First-principles data

Ga2Se2Te (space group I41md), -1% uniaxial strain along [001] by DFT-r2SCAN -> lowest optical phonon frequency at Γ (imaginary shown as negative) 45.35 cm-1, direction-averaged optical dielectric constant 6.291, long-wavelength refractive index n∞ averaged over polarisation directions 2.508, ne − no -0.100
Al3InAs4 (space group P-43m), at 3 GPa by BLYP -> lowest optical phonon frequency at Γ (imaginary shown as negative) 71.10 cm-1, ne − no 0.000
V6Nb (space group R-3), on the lattice of Ta6Nb by MACE-MPA-0 (machine-learned potential) -> lowest optical phonon frequency at Γ (imaginary shown as negative) -54.75 cm-1
HfNiC (space group P-62m) by SevenNet-l3i5 (machine-learned potential) -> lowest optical phonon frequency at Γ (imaginary shown as negative) 110.2 cm-1